Calculated properties

At the r2SCAN+rVV10 level, a surface Cu atom (bonded to 9 Cu, and to N of the adsorbate; 0.1 Å above the adsorbate-free surface's top heavy atom; one of 2 alike) beside the adsorbed product of the step NH2* → NH* + H* (earlier: NH2 is adsorbed alone) on uncovered (111) face of copper (adsorbed at an areal density of 1.14/nm²) (remark: the product may have lower forms) shows a Cu-Cu bond length (min) of 2.46 Å, a longest Cu–Cu bond length of 2.69 Å and a surface–adsorbate Cu–N bond length of 1.87 Å.